According to r²SCAN, a (001)-oriented surface of ScPdIn₂ intermetallic (Cmcm, no. 63) (10.9 Å thick film) has a calculated band gap E_g of 0.00 eV.